| formula | space group | case | method | remark | ionization potential (IP) [eV] |
|---|---|---|---|---|---|
| FePSe3 | R-3 | sheet, 2 layers | LDA | doubtful | 5.04 |
| lithium hydroxide | - | sheet | SCAN | - | 5.42 |